DFT results

Pd2Al (space group Pnma), r2SCAN structure, axes b < a < c
functional: LAK + Boltzmann transport with a constant mean free path
remark: not checked against measurements
Δρ<sub>⊥</sub>/ρ<sub>0</sub> (orbital, averaged over three axes, Bλ = 100 T·nm): 1.8 %
Δρ<sub>⊥</sub>/ρ<sub>0</sub> (orbital, averaged over three axes, Bλ = 1000 T·nm): 42 %
longitudinal Lorentz-force magnetoresistance Δρ/ρ<sub>0</sub> (three-axis mean, B × mean free path = 100 T nm): 1.2 %
longitudinal Lorentz-force magnetoresistance Δρ/ρ<sub>0</sub> (three-axis mean, B × mean free path = 1000 T nm): 25 %

LaNi<sub>2</sub>Sn<sub>2</sub> (space group P4/nmm), r2SCAN lattice parameters and atomic positions
functional: r2SCAN + Boltzmann transport with a constant mean free path
remark: not checked against measurements
Δρ<sub>⊥</sub>/ρ<sub>0</sub> (orbital, averaged over three axes, Bλ = 100 T·nm): 2.3 %
Δρ<sub>⊥</sub>/ρ<sub>0</sub> (orbital, averaged over three axes, Bλ = 1000 T·nm): 52 %
longitudinal Lorentz-force magnetoresistance Δρ/ρ<sub>0</sub> (three-axis mean, B × mean free path = 100 T nm): 0.85 %
longitudinal Lorentz-force magnetoresistance Δρ/ρ<sub>0</sub> (three-axis mean, B × mean free path = 1000 T nm): 12 %

TiAs2 (space group Pnnm), r2SCAN structure, axes c < a < b
functional: r2SCAN + Boltzmann transport with a constant mean free path
remark: not checked against measurements
Δρ<sub>⊥</sub>/ρ<sub>0</sub> (orbital, averaged over three axes, Bλ = 100 T·nm): 2.7 %
Δρ<sub>⊥</sub>/ρ<sub>0</sub> (orbital, averaged over three axes, Bλ = 1000 T·nm): 77 %
longitudinal Lorentz-force magnetoresistance Δρ/ρ<sub>0</sub> (three-axis mean, B × mean free path = 100 T nm): 1.0 %
longitudinal Lorentz-force magnetoresistance Δρ/ρ<sub>0</sub> (three-axis mean, B × mean free path = 1000 T nm): 16 %

Rh<sub>2</sub>Ge (space group Pnma), r2SCAN-relaxed structure, b < a < c
functional: r2SCAN + Boltzmann transport with a constant mean free path
remark: not checked against measurements
Δρ<sub>⊥</sub>/ρ<sub>0</sub> (orbital, averaged over three axes, Bλ = 100 T·nm): 2.7 %
Δρ<sub>⊥</sub>/ρ<sub>0</sub> (orbital, averaged over three axes, Bλ = 1000 T·nm): 63 %
longitudinal Lorentz-force magnetoresistance Δρ/ρ<sub>0</sub> (three-axis mean, B × mean free path = 100 T nm): 1.2 %
longitudinal Lorentz-force magnetoresistance Δρ/ρ<sub>0</sub> (three-axis mean, B × mean free path = 1000 T nm): 21 %

Ni<sub>2</sub>Zn<sub>3</sub>Ge (space group Fd-3m), r2SCAN lattice parameters and atomic positions
functional: r2SCAN + spin-orbit coupling + Boltzmann transport with a constant mean free path
remark: not checked against measurements
Δρ<sub>⊥</sub>/ρ<sub>0</sub> (orbital, averaged over three axes, Bλ = 100 T·nm): 3.7 %
Δρ<sub>⊥</sub>/ρ<sub>0</sub> (orbital, averaged over three axes, Bλ = 1000 T·nm): 56 %
longitudinal Lorentz-force magnetoresistance Δρ/ρ<sub>0</sub> (three-axis mean, B × mean free path = 100 T nm): 2.4 %
longitudinal Lorentz-force magnetoresistance Δρ/ρ<sub>0</sub> (three-axis mean, B × mean free path = 1000 T nm): 36 %

YRuSi (space group Pnma), r2SCAN-relaxed structure, b < a < c
functional: PBEsol + Boltzmann transport with a constant mean free path
remark: not checked against measurements
Δρ<sub>⊥</sub>/ρ<sub>0</sub> (orbital, averaged over three axes, Bλ = 100 T·nm): 1.6 %
Δρ<sub>⊥</sub>/ρ<sub>0</sub> (orbital, averaged over three axes, Bλ = 1000 T·nm): 45 %
longitudinal Lorentz-force magnetoresistance Δρ/ρ<sub>0</sub> (three-axis mean, B × mean free path = 100 T nm): 0.77 %
longitudinal Lorentz-force magnetoresistance Δρ/ρ<sub>0</sub> (three-axis mean, B × mean free path = 1000 T nm): 17 %

Y<sub>2</sub>Pd<sub>2</sub>In (space group P4/mbm), r2SCAN lattice parameters and atomic positions
functional: PBEsol + Boltzmann transport with a constant mean free path
remark: not checked against measurements
Δρ<sub>⊥</sub>/ρ<sub>0</sub> (orbital, averaged over three axes, Bλ = 100 T·nm): 3.5 %
Δρ<sub>⊥</sub>/ρ<sub>0</sub> (orbital, averaged over three axes, Bλ = 1000 T·nm): 77 %
longitudinal Lorentz-force magnetoresistance Δρ/ρ<sub>0</sub> (three-axis mean, B × mean free path = 100 T nm): 0.83 %
longitudinal Lorentz-force magnetoresistance Δρ/ρ<sub>0</sub> (three-axis mean, B × mean free path = 1000 T nm): 11 %

CsCl-type TiRu, r2SCAN lattice parameters and atomic positions
functional: PBEsol + Boltzmann transport with a constant mean free path
remark: not checked against measurements
Δρ<sub>⊥</sub>/ρ<sub>0</sub> (orbital, averaged over three axes, Bλ = 100 T·nm): 0.48 %
Δρ<sub>⊥</sub>/ρ<sub>0</sub> (orbital, averaged over three axes, Bλ = 1000 T·nm): 30 %
longitudinal Lorentz-force magnetoresistance Δρ/ρ<sub>0</sub> (three-axis mean, B × mean free path = 100 T nm): 0.030 %
longitudinal Lorentz-force magnetoresistance Δρ/ρ<sub>0</sub> (three-axis mean, B × mean free path = 1000 T nm): 0.69 %

covellite CuS, r2SCAN lattice parameters and atomic positions
functional: PBEsol + Boltzmann transport with a constant mean free path
remark: not checked against measurements
Δρ<sub>⊥</sub>/ρ<sub>0</sub> (orbital, averaged over three axes, Bλ = 100 T·nm): 0.74 %
Δρ<sub>⊥</sub>/ρ<sub>0</sub> (orbital, averaged over three axes, Bλ = 1000 T·nm): 27 %
longitudinal Lorentz-force magnetoresistance Δρ/ρ<sub>0</sub> (three-axis mean, B × mean free path = 100 T nm): 0.48 %
longitudinal Lorentz-force magnetoresistance Δρ/ρ<sub>0</sub> (three-axis mean, B × mean free path = 1000 T nm): 5.2 %

filled skutterudite LaOs4P12 (space group Im-3), r2SCAN structure
functional: LAK + Boltzmann transport with a constant mean free path
remark: not checked against measurements
Δρ<sub>⊥</sub>/ρ<sub>0</sub> (orbital, averaged over three axes, Bλ = 100 T·nm): 0.73 %
Δρ<sub>⊥</sub>/ρ<sub>0</sub> (orbital, averaged over three axes, Bλ = 1000 T·nm): 29 %
longitudinal Lorentz-force magnetoresistance Δρ/ρ<sub>0</sub> (three-axis mean, B × mean free path = 100 T nm): 0.50 %
longitudinal Lorentz-force magnetoresistance Δρ/ρ<sub>0</sub> (three-axis mean, B × mean free path = 1000 T nm): 21 %

Hf<sub>3</sub>Ir<sub>5</sub>B<sub>2</sub> (space group P4/mbm), r2SCAN lattice parameters and atomic positions
functional: r2SCAN + spin-orbit coupling + Boltzmann transport with a constant mean free path
remark: not checked against measurements
Δρ<sub>⊥</sub>/ρ<sub>0</sub> (orbital, averaged over three axes, Bλ = 100 T·nm): 1.0 %
Δρ<sub>⊥</sub>/ρ<sub>0</sub> (orbital, averaged over three axes, Bλ = 1000 T·nm): 67 %
longitudinal Lorentz-force magnetoresistance Δρ/ρ<sub>0</sub> (three-axis mean, B × mean free path = 100 T nm): 0.37 %
longitudinal Lorentz-force magnetoresistance Δρ/ρ<sub>0</sub> (three-axis mean, B × mean free path = 1000 T nm): 14 %

YPb<sub>3</sub> (space group Pm-3m), r2SCAN lattice parameters and atomic positions
functional: r2SCAN + Boltzmann transport with a constant mean free path
remark: not checked against measurements
Δρ<sub>⊥</sub>/ρ<sub>0</sub> (orbital, averaged over three axes, Bλ = 100 T·nm): 3.0 %
Δρ<sub>⊥</sub>/ρ<sub>0</sub> (orbital, averaged over three axes, Bλ = 1000 T·nm): 53 %
longitudinal Lorentz-force magnetoresistance Δρ/ρ<sub>0</sub> (three-axis mean, B × mean free path = 100 T nm): 2.1 %
longitudinal Lorentz-force magnetoresistance Δρ/ρ<sub>0</sub> (three-axis mean, B × mean free path = 1000 T nm): 30 %

Hf2Be17 (space group R-3m), r2SCAN structure
functional: HSE06 + Boltzmann transport with a constant mean free path
remark: not checked against measurements
Δρ<sub>⊥</sub>/ρ<sub>0</sub> (orbital, averaged over three axes, Bλ = 100 T·nm): 3.1 %
Δρ<sub>⊥</sub>/ρ<sub>0</sub> (orbital, averaged over three axes, Bλ = 1000 T·nm): 63 %
longitudinal Lorentz-force magnetoresistance Δρ/ρ<sub>0</sub> (three-axis mean, B × mean free path = 100 T nm): 1.7 %
longitudinal Lorentz-force magnetoresistance Δρ/ρ<sub>0</sub> (three-axis mean, B × mean free path = 1000 T nm): 29 %

Y2MgCu2 (space group P4/mbm), r2SCAN structure
functional: LAK + Boltzmann transport with a constant mean free path
remark: not checked against measurements
Δρ<sub>⊥</sub>/ρ<sub>0</sub> (orbital, averaged over three axes, Bλ = 100 T·nm): 2.0 %
Δρ<sub>⊥</sub>/ρ<sub>0</sub> (orbital, averaged over three axes, Bλ = 1000 T·nm): 39 %
longitudinal Lorentz-force magnetoresistance Δρ/ρ<sub>0</sub> (three-axis mean, B × mean free path = 100 T nm): 1.0 %
longitudinal Lorentz-force magnetoresistance Δρ/ρ<sub>0</sub> (three-axis mean, B × mean free path = 1000 T nm): 14 %

filled skutterudite LaPt<sub>4</sub>Ge<sub>12</sub>, r2SCAN lattice parameters and atomic positions
functional: PBEsol + Boltzmann transport with a constant mean free path
remark: not checked against measurements
Δρ<sub>⊥</sub>/ρ<sub>0</sub> (orbital, averaged over three axes, Bλ = 100 T·nm): 6.2 %
Δρ<sub>⊥</sub>/ρ<sub>0</sub> (orbital, averaged over three axes, Bλ = 1000 T·nm): 120 %
longitudinal Lorentz-force magnetoresistance Δρ/ρ<sub>0</sub> (three-axis mean, B × mean free path = 100 T nm): 3.4 %
longitudinal Lorentz-force magnetoresistance Δρ/ρ<sub>0</sub> (three-axis mean, B × mean free path = 1000 T nm): 44 %

Nb<sub>3</sub>Ga<sub>2</sub> (space group P4/mbm), r2SCAN lattice parameters and atomic positions
functional: PBEsol + Boltzmann transport with a constant mean free path
remark: not checked against measurements
Δρ<sub>⊥</sub>/ρ<sub>0</sub> (orbital, averaged over three axes, Bλ = 100 T·nm): 1.6 %
Δρ<sub>⊥</sub>/ρ<sub>0</sub> (orbital, averaged over three axes, Bλ = 1000 T·nm): 37 %
longitudinal Lorentz-force magnetoresistance Δρ/ρ<sub>0</sub> (three-axis mean, B × mean free path = 100 T nm): 0.53 %
longitudinal Lorentz-force magnetoresistance Δρ/ρ<sub>0</sub> (three-axis mean, B × mean free path = 1000 T nm): 7.6 %

LiSr<sub>2</sub>Ge<sub>3</sub> (space group Pnnm), after r2SCAN structural relaxation, unit cell with c < a < b
functional: r2SCAN + Boltzmann transport with a constant mean free path
remark: not checked against measurements
Δρ<sub>⊥</sub>/ρ<sub>0</sub> (orbital, averaged over three axes, Bλ = 100 T·nm): 1.6 %
Δρ<sub>⊥</sub>/ρ<sub>0</sub> (orbital, averaged over three axes, Bλ = 1000 T·nm): 79 %
longitudinal Lorentz-force magnetoresistance Δρ/ρ<sub>0</sub> (three-axis mean, B × mean free path = 100 T nm): 0.91 %
longitudinal Lorentz-force magnetoresistance Δρ/ρ<sub>0</sub> (three-axis mean, B × mean free path = 1000 T nm): 20 %

CaPdIn<sub>4</sub> (space group Cmcm), r2SCAN-relaxed structure, a < c < b
functional: r2SCAN + spin-orbit coupling + Boltzmann transport with a constant mean free path
remark: not checked against measurements
Δρ<sub>⊥</sub>/ρ<sub>0</sub> (orbital, averaged over three axes, Bλ = 100 T·nm): 3.8 %
Δρ<sub>⊥</sub>/ρ<sub>0</sub> (orbital, averaged over three axes, Bλ = 1000 T·nm): 80 %
longitudinal Lorentz-force magnetoresistance Δρ/ρ<sub>0</sub> (three-axis mean, B × mean free path = 100 T nm): 1.1 %
longitudinal Lorentz-force magnetoresistance Δρ/ρ<sub>0</sub> (three-axis mean, B × mean free path = 1000 T nm): 17 %

Y3GaC (space group Pm-3m), r2SCAN structure
functional: PBEsol + Boltzmann transport with a constant mean free path
remark: not checked against measurements; its Fermi surface is small, so slight doping could change this greatly
Δρ<sub>⊥</sub>/ρ<sub>0</sub> (orbital, averaged over three axes, Bλ = 100 T·nm): 7.0 %
Δρ<sub>⊥</sub>/ρ<sub>0</sub> (orbital, averaged over three axes, Bλ = 1000 T·nm): 160 %
longitudinal Lorentz-force magnetoresistance Δρ/ρ<sub>0</sub> (three-axis mean, B × mean free path = 100 T nm): 0.64 %
longitudinal Lorentz-force magnetoresistance Δρ/ρ<sub>0</sub> (three-axis mean, B × mean free path = 1000 T nm): 3.5 %

SrPtSn (space group Pnma), r2SCAN-relaxed structure, b < a < c
functional: PBEsol + Boltzmann transport with a constant mean free path
remark: not checked against measurements
Δρ<sub>⊥</sub>/ρ<sub>0</sub> (orbital, averaged over three axes, Bλ = 100 T·nm): 2.2 %
Δρ<sub>⊥</sub>/ρ<sub>0</sub> (orbital, averaged over three axes, Bλ = 1000 T·nm): 53 %
longitudinal Lorentz-force magnetoresistance Δρ/ρ<sub>0</sub> (three-axis mean, B × mean free path = 100 T nm): 1.0 %
longitudinal Lorentz-force magnetoresistance Δρ/ρ<sub>0</sub> (three-axis mean, B × mean free path = 1000 T nm): 19 %

Zr<sub>3</sub>Al<sub>2</sub> (space group P4<sub>2</sub>/mnm), r2SCAN lattice parameters and atomic positions
functional: r2SCAN + spin-orbit coupling + Boltzmann transport with a constant mean free path
remark: not checked against measurements
Δρ<sub>⊥</sub>/ρ<sub>0</sub> (orbital, averaged over three axes, Bλ = 100 T·nm): 4.4 %
Δρ<sub>⊥</sub>/ρ<sub>0</sub> (orbital, averaged over three axes, Bλ = 1000 T·nm): 80 %
longitudinal Lorentz-force magnetoresistance Δρ/ρ<sub>0</sub> (three-axis mean, B × mean free path = 100 T nm): 1.7 %
longitudinal Lorentz-force magnetoresistance Δρ/ρ<sub>0</sub> (three-axis mean, B × mean free path = 1000 T nm): 20 %

Zr<sub>5</sub>ZnSn<sub>3</sub> (space group P6<sub>3</sub>/mcm), r2SCAN lattice parameters and atomic positions
functional: HSE06 + Boltzmann transport with a constant mean free path
remark: not checked against measurements
Δρ<sub>⊥</sub>/ρ<sub>0</sub> (orbital, averaged over three axes, Bλ = 100 T·nm): 3.2 %
Δρ<sub>⊥</sub>/ρ<sub>0</sub> (orbital, averaged over three axes, Bλ = 1000 T·nm): 78 %
longitudinal Lorentz-force magnetoresistance Δρ/ρ<sub>0</sub> (three-axis mean, B × mean free path = 100 T nm): 1.8 %
longitudinal Lorentz-force magnetoresistance Δρ/ρ<sub>0</sub> (three-axis mean, B × mean free path = 1000 T nm): 31 %

A15 Mo<sub>3</sub>Ga, r2SCAN lattice parameters and atomic positions
functional: r2SCAN + spin-orbit coupling + Boltzmann transport with a constant mean free path
remark: not checked against measurements
Δρ<sub>⊥</sub>/ρ<sub>0</sub> (orbital, averaged over three axes, Bλ = 100 T·nm): 1.4 %
Δρ<sub>⊥</sub>/ρ<sub>0</sub> (orbital, averaged over three axes, Bλ = 1000 T·nm): 32 %
longitudinal Lorentz-force magnetoresistance Δρ/ρ<sub>0</sub> (three-axis mean, B × mean free path = 100 T nm): 0.18 %
longitudinal Lorentz-force magnetoresistance Δρ/ρ<sub>0</sub> (three-axis mean, B × mean free path = 1000 T nm): 2.6 %

YPtIn (space group P-62m), r2SCAN lattice parameters and atomic positions
functional: r2SCAN + Boltzmann transport with a constant mean free path
remark: not checked against measurements
Δρ<sub>⊥</sub>/ρ<sub>0</sub> (orbital, averaged over three axes, Bλ = 100 T·nm): 2.3 %
Δρ<sub>⊥</sub>/ρ<sub>0</sub> (orbital, averaged over three axes, Bλ = 1000 T·nm): 49 %
longitudinal Lorentz-force magnetoresistance Δρ/ρ<sub>0</sub> (three-axis mean, B × mean free path = 100 T nm): 1.1 %
longitudinal Lorentz-force magnetoresistance Δρ/ρ<sub>0</sub> (three-axis mean, B × mean free path = 1000 T nm): 18 %

LuRhIn (space group Pnma), r2SCAN structure, axes b < a < c
functional: LAK + Boltzmann transport with a constant mean free path
remark: not checked against measurements
Δρ<sub>⊥</sub>/ρ<sub>0</sub> (orbital, averaged over three axes, Bλ = 100 T·nm): 1.9 %
Δρ<sub>⊥</sub>/ρ<sub>0</sub> (orbital, averaged over three axes, Bλ = 1000 T·nm): 46 %
longitudinal Lorentz-force magnetoresistance Δρ/ρ<sub>0</sub> (three-axis mean, B × mean free path = 100 T nm): 1.1 %
longitudinal Lorentz-force magnetoresistance Δρ/ρ<sub>0</sub> (three-axis mean, B × mean free path = 1000 T nm): 22 %

C15 Laves phase BaPd<sub>2</sub>, r2SCAN lattice parameters and atomic positions
functional: LAK + Boltzmann transport with a constant mean free path
remark: not checked against measurements
Δρ<sub>⊥</sub>/ρ<sub>0</sub> (orbital, averaged over three axes, Bλ = 100 T·nm): 2.7 %
Δρ<sub>⊥</sub>/ρ<sub>0</sub> (orbital, averaged over three axes, Bλ = 1000 T·nm): 130 %
longitudinal Lorentz-force magnetoresistance Δρ/ρ<sub>0</sub> (three-axis mean, B × mean free path = 100 T nm): 0.49 %
longitudinal Lorentz-force magnetoresistance Δρ/ρ<sub>0</sub> (three-axis mean, B × mean free path = 1000 T nm): 8.1 %

LuPd<sub>2</sub>Si<sub>2</sub> (space group I4/mmm), r2SCAN lattice parameters and atomic positions
functional: r2SCAN + spin-orbit coupling + Boltzmann transport with a constant mean free path
remark: not checked against measurements
Δρ<sub>⊥</sub>/ρ<sub>0</sub> (orbital, averaged over three axes, Bλ = 100 T·nm): 0.68 %
Δρ<sub>⊥</sub>/ρ<sub>0</sub> (orbital, averaged over three axes, Bλ = 1000 T·nm): 26 %
longitudinal Lorentz-force magnetoresistance Δρ/ρ<sub>0</sub> (three-axis mean, B × mean free path = 100 T nm): 0.28 %
longitudinal Lorentz-force magnetoresistance Δρ/ρ<sub>0</sub> (three-axis mean, B × mean free path = 1000 T nm): 13 %

Ca3NTl (space group Pm-3m), r2SCAN structure
functional: LAK + Boltzmann transport with a constant mean free path
remark: not checked against measurements
Δρ<sub>⊥</sub>/ρ<sub>0</sub> (orbital, averaged over three axes, Bλ = 100 T·nm): 1.1 %
Δρ<sub>⊥</sub>/ρ<sub>0</sub> (orbital, averaged over three axes, Bλ = 1000 T·nm): 26 %
longitudinal Lorentz-force magnetoresistance Δρ/ρ<sub>0</sub> (three-axis mean, B × mean free path = 100 T nm): 0.050 %
longitudinal Lorentz-force magnetoresistance Δρ/ρ<sub>0</sub> (three-axis mean, B × mean free path = 1000 T nm): 1.0 %

Ni3Si (space group Pm-3m), r2SCAN structure
functional: PBEsol + Boltzmann transport with a constant mean free path
remark: not checked against measurements
Δρ<sub>⊥</sub>/ρ<sub>0</sub> (orbital, averaged over three axes, Bλ = 100 T·nm): 0.76 %
Δρ<sub>⊥</sub>/ρ<sub>0</sub> (orbital, averaged over three axes, Bλ = 1000 T·nm): 33 %
longitudinal Lorentz-force magnetoresistance Δρ/ρ<sub>0</sub> (three-axis mean, B × mean free path = 100 T nm): 0.086 %
longitudinal Lorentz-force magnetoresistance Δρ/ρ<sub>0</sub> (three-axis mean, B × mean free path = 1000 T nm): 1.7 %

LaCu<sub>2</sub>Si<sub>2</sub> (space group I4/mmm), r2SCAN lattice parameters and atomic positions
functional: HSE06 + Boltzmann transport with a constant mean free path
remark: not checked against measurements
Δρ<sub>⊥</sub>/ρ<sub>0</sub> (orbital, averaged over three axes, Bλ = 100 T·nm): 0.87 %
Δρ<sub>⊥</sub>/ρ<sub>0</sub> (orbital, averaged over three axes, Bλ = 1000 T·nm): 25 %
longitudinal Lorentz-force magnetoresistance Δρ/ρ<sub>0</sub> (three-axis mean, B × mean free path = 100 T nm): 0.62 %
longitudinal Lorentz-force magnetoresistance Δρ/ρ<sub>0</sub> (three-axis mean, B × mean free path = 1000 T nm): 20 %

Li<sub>2</sub>PtIn (space group F-43m), r2SCAN lattice parameters and atomic positions
functional: HSE06 + Boltzmann transport with a constant mean free path
remark: not checked against measurements
Δρ<sub>⊥</sub>/ρ<sub>0</sub> (orbital, averaged over three axes, Bλ = 100 T·nm): 0.37 %
Δρ<sub>⊥</sub>/ρ<sub>0</sub> (orbital, averaged over three axes, Bλ = 1000 T·nm): 17 %
longitudinal Lorentz-force magnetoresistance Δρ/ρ<sub>0</sub> (three-axis mean, B × mean free path = 100 T nm): 0.19 %
longitudinal Lorentz-force magnetoresistance Δρ/ρ<sub>0</sub> (three-axis mean, B × mean free path = 1000 T nm): 6.7 %

B2 RuGa (space group Pm-3m), r2SCAN structure
functional: r2SCAN + spin-orbit coupling + Boltzmann transport with a constant mean free path
remark: not checked against measurements
Δρ<sub>⊥</sub>/ρ<sub>0</sub> (orbital, averaged over three axes, Bλ = 100 T·nm): 0.25 %
Δρ<sub>⊥</sub>/ρ<sub>0</sub> (orbital, averaged over three axes, Bλ = 1000 T·nm): 12 %
longitudinal Lorentz-force magnetoresistance Δρ/ρ<sub>0</sub> (three-axis mean, B × mean free path = 100 T nm): 0.043 %
longitudinal Lorentz-force magnetoresistance Δρ/ρ<sub>0</sub> (three-axis mean, B × mean free path = 1000 T nm): 1.5 %